harmonic transition-state theory on r2SCAN+rVV10//rev-vdW-DF2 run on surface dissociation step CH3F* + * → CH3* + F* on Si/Ti-terminated Ti5Si3(0001) (remark: the same calculation in rev-vdW-DF2 missed its lab check on barriers; run without spin, with rev-vdW-DF2's change with spin added; the program warned about an electronic state) finished: log10 of the forward rate coefficient in s⁻¹ at 200 °C = 8.1, log10 of the forward rate coefficient in s⁻¹ at 300 °C = 9.1, log10 of the forward rate coefficient in s⁻¹ at 400 °C = 9.7, log10 of the reverse reaction rate per site in s⁻¹ at unit coverages and 300 °C = -25.9, log10 of the reactive sticking coefficient at 300 °C = -0.6
G0W0@ωB97X-D3(BJ)//ωB97X-D3(BJ) run on gaseous SnMe2(OMe), name: methoxodimethyltin (remark: not checked against measurements) finished: BE of occupied level 7 (levels counted from the highest, degeneracies grouped) = 10.8 eV, BE of occupied level 8 (levels counted from the highest, degeneracies grouped) = 13.0 eV, BE of occupied level 9 (levels counted from the highest, degeneracies grouped) = 13.4 eV, BE of occupied level 10 (levels counted from the highest, degeneracies grouped) = 14.1 eV, BE of occupied level 11 (levels counted from the highest, degeneracies grouped) = 14.4 eV, BE of occupied level 12 (levels counted from the highest, degeneracies grouped) = 14.8 eV
r2SCAN+rVV10 run on pristine (001) facet of C54-type TiSi2, surface Ti atom (bonded to 7 Si, and to N of the adsorbate; 0.1 Å above the adsorbate-free surface's top heavy atom) beside reacted Ti(NEtMe)4 (split into C9H24N3Ti (on Si and Ti) and C3H8N (on Ti)), 0.64 nm⁻² coverage (remark: the thin slab distorts; the surface is metastable, as it has a lower form; other products may be lower) finished: Ti-Si bond length (min) = 2.60 Å, longest Ti–Si bond length = 2.95 Å, r(Ti_surf–N_ads) = 2.14 Å
r2SCAN+rVV10 run on a single Zn adatom at a close-packed step of Ir(100) (remark: this method missed its lab check on metal adatoms) finished: adsorption energy at the step foot, relative to the free atom (negative = bound) = -3.278 eV
r2SCAN-D4//ωB97X-D3(BJ) run on gaseous Sn(OH)(iPr-amd), name: (N,N'-diisopropylacetamidinato)(hydroxo)tin (remark: not checked against measurements) finished: vertical IE = 7.46 eV, adiabatic IP = 7.04 eV
r²SCAN run on ordered Hf0.5Zr0.5O2 (space group Pc), interstitial hydrogen atom complexed with tungsten incorporated on the hafnium sublattice, N↑ − N↓ equivalent to 2 μB at q = +1 and 1 μB at q = 0, higher-lying local minimum at q = 0 (remark: the host also self-traps holes; such energies were too low in their lab check) finished: vertical emission energy for radiative capture of a hole by the defect in charge state 0 = 3.03 eV
rev-vdW-DF2 run on OH-terminated α-cristobalite SiO2(101) with 4.9 single Si-OH groups per nm², band of the O-H stretch of weakly hydrogen-bonded OH bonded to Si (the lower in wavenumber of 2 such; 3 modes per cell) at the reacting site before the step O-SiMe3* + BCl3 → O-BCl2* + SiMe3Cl (earlier: SiMe3(NMe2) binds at O-H and loses NMe2 as HNMe2), in-plane cell area of 1.6 nm² (remark: such values missed their lab check in r2SCAN+rVV10) finished: intensity-weighted mean harmonic frequency = 3536 cm⁻¹
HSE06 ΔSCF on r2SCAN+rVV10 geometries run on surface-hydroxylated anatase TiO2(001) (4.7 OH_t/nm²), F atom (bonded to Si, and to Ti of the surface; one of 2 alike) of intact adsorbed SiF4, 0.78 nm⁻² coverage (remark: not checked against measurements; the real surface's full reconstruction is left out) finished: F 1s XPS chemical shift referenced to the F atom bonded to Si in the free SiF4 molecule = -2.83 eV
r2SCAN on HSE06 geometries run on monoclinic ZrO2 (space group P2_1/c), gallium incorporated on the zirconium sublattice complexed with carbon incorporated on the oxygen sublattice, charge 0, spin 1/2, on the O site with 3 Zr at a mean 2.09 Å, about C1 symmetry, nucleus: C with 1 O at 1.43 Å, 1 Ga at 1.92 Å and 2 Zr at 2.21 to 2.76 Å, part of the defect and with the most spin (remark: this charge is never the stable one) finished: net unpaired spin inside the atomic Voronoi polyhedron = 0.722 electrons
r²SCAN run on monoclinic HfO2, tellurium incorporated on the oxygen sublattice, q = +2, 3-fold coordinated O site, host O–Hf bond lengths 2.04–2.14 Å finished: partial charge q from Bader analysis of one O atom 2.7 Å away from the defect center, the higher in signed value of 2 types there = -1.31 e, Bader charge on a single O atom at 2.8 Å from the defect centre = -1.36 e, average partial charge from Bader analysis of 2 oxygen atoms 2.9 Å away from the defect center = -1.33 e, Bader charge on a single O atom at 3.1 Å from the defect centre = -1.35 e, Bader charge on a single O atom at 3.3 Å from the defect centre = -1.35 e, Bader charge on a single Hf atom at 3.3 Å from the defect centre = 2.58 e
PBEsol on HSE06 geometries run on w-AlN, zirconium incorporated on the aluminum sublattice complexed with gallium incorporated on the aluminum sublattice, charge 0, spin 1/2, about Cs symmetry, nucleus: Ga with 4 N at 1.92 to 1.96 Å, part of the defect, 3.32 Å from the atom with the most spin finished: e²qQ/h for ⁶⁹Ga = -7.74 MHz, net unpaired spin inside the atomic Voronoi polyhedron = 0.018 electrons
LAK on r2SCAN geometries run on amorphous Ga-Zn-O with Ga:Zn = 1:2, O atom (bonded to 1 Ga and 2 Zn; 2.84 Å from the defect) at an O vacancy holding one H (charge +1; as H on metal; the missing O was bonded to 2 Ga and 1 Zn; nearest metals Ga at 2.1 Å, Zn at 2.3 Å, Ga at 2.4 Å, Ga at 3.0 Å and Zn at 3.2 Å) (remark: such values missed their lab check; a learned potential made the glass; includes a lasting rearrangement of the glass) finished: oxygen-17 quadrupolar coupling C_Q = 3.95 MHz
r2SCAN+rVV10 run on uncovered (0001) face of cobalt, surface Co atom (bonded to 9 Co, and to Cl and Al of the adsorbate; level with the adsorbate-free surface's top heavy atom) beside intact adsorbed AlMe2Cl, 1.19 nm⁻² coverage (remark: partly dissociated, with a bond stretched by over 18%; at best metastable, as a reacted form is lower) finished: min. Co-Co bond distance = 2.40 Å, Co-Co bond length (max) = 2.55 Å, r(Co_surf–Cl_ads) = 2.46 Å, r(Co_surf–Al_ads) = 2.48 Å
r2SCAN+rVV10 on rev-vdW-DF2 geometries run on clean Cu(110) single-crystal surface, ordered monolayer of the amine C6H7N (R-NH2 → RNH2*, R = phenyl), molecular coverage 3.72 nm⁻², 1 per periodic cell (remark: not checked against measurements; a thicker slab binds a little more weakly) finished: average reaction energy per adsorbate (uncoated surface and gas as reference, negative = favourable) = -1.23 eV
r2SCAN-D4//ωB97X-D3(BJ) run on gaseous MnCp(CO)(NH3), name: ammine(carbonyl)(cyclopentadienyl)manganese (remark: a ground state's spin is unsure) finished: E_elec(S = 2) − E_elec(S = 1) = 0.51 eV
GGA-PBEsol run on scandium and vanadium co-doped HfO2, antipolar orthorhombic phase (Pbca), at 6.25% and 6.25% of cation sites, respectively, fully relaxed, single Hf28Sc2V2O64 SQS (remark: not checked against measurements) finished: shortest lattice parameter of the pseudocubic cell = 4.963 Å, bpc (apc ≤ bpc ≤ cpc) = 5.028 Å, longest pseudocubic lattice constant = 5.192 Å
PBE0-D3(BJ)//ωB97X-D3(BJ) run on gas-phase insertion Ti(CH3)2Cp2 + SiCl2 → Ti(SiCl2CH3)(CH3)Cp2 (remark: the same calculation in ωB97M-V missed its lab check on activation energies) finished: activation enthalpy at 298 K relative to the separated reactants on the singlet surface = -19.4 kJ mol⁻¹
GGA-PBEsol run on Ga diffusion in bulk hcp Ru (remark: the same calculation in r2SCAN missed its lab check) finished: activation energy for diffusion (including any defect formation energy) = 4.93 eV
rev-vdW-DF2 run on CH3/Al3Sc(111) (Al/Sc termination, acac precoverage 2.5 × 10¹⁴ cm⁻²), 2.03 nm² cell, acac: acetylacetonate finished: Bader net charge Q_ads = -0.74 e, adsorption-induced work function shift Δφ = -0.01 eV, highest harmonic wavenumber of the adsorbate = 2985 cm⁻¹
r2SCAN + a Boltzmann size-effect model run on LuCu2 (space group Imma), monocrystalline with (110) top facet, current flow in the plane of that facet and normal to [1-11], zero surface specularity (remark: not checked against measurements; its bulk resistivity comes from a calculation that missed its lab check) finished: resistivity of a 5 nm wide square wire at 295 K = 53.7 μΩ cm, resistivity of a 10 nm wide square wire at 295 K = 38.0 μΩ cm, resistivity of a 20 nm wide square wire at 295 K = 30.2 μΩ cm
r2SCAN+rVV10 run on amorphous phase of ZrSiO4, reaction Zr-O + NH3 → Zr-NH2 + H-O of one molecule with one Zr-O bond, product state for one 1.98 Å Zr–O bond chosen for a low-energy transition state, attacked Zr bonded to 6 O, leaving O bonded to 2 Zr with a bond angle of 103° (remark: a learned potential made the glass; other bonds change too; the attacked bond doesn't fully break) finished: Bader charge on Zr at the site of attack = 2.68 e, Bader charge on the leaving O atom = -1.34 e, Bader charge on the N atom of the molecule = -1.40 e, Bader charge on the transferred H atom = 0.67 e
HSE06 ΔSCF on r2SCAN geometries run on 4H-SiC, nitrogen incorporated on the carbon sublattice complexed with nitrogen incorporated on the carbon sublattice, 4H polytype, charge 0, on the C site with 4 Si at 1.89 Å and the C site with 4 Si at 1.88 to 1.90 Å, atom: N with 4 Si at 1.82 to 2.02 Å, part of the defect (remark: such values missed their lab check) finished: N 1s BE shift referenced to the nitrogen-on-carbon defect with charge +1 = -1.06 eV
r2SCAN on r2SCAN+rVV10 geometries run on clean (010) surface of β-Ga2O3, surface O atom (bonded to 2 Ga, and to Al of the adsorbate; level with the adsorbate-free surface's top heavy atom) beside reacted AlMe2Cl (split into CH3AlCl (on Ga and O) and CH3 (on Ga)), 0.73 nm⁻² coverage (remark: the surface is metastable, as it has a lower form; other products may be lower) finished: Bader charge on O in the ground state = -1.44 e, atoms-in-molecules (AIM) charge on O with the core vacancy present and its charge counted = -0.86 e
HISS run on hexagonal La2O3, antimony incorporated on the lanthanum sublattice, total magnetic moment 0 μB for q = 0 and 1 μB for q = -1 (remark: one charge is never the lowest (negative U); the host also self-traps holes; such values missed their lab check) finished: emission FWHM at 0 K for hole capture in charge state -1 = 0.49 eV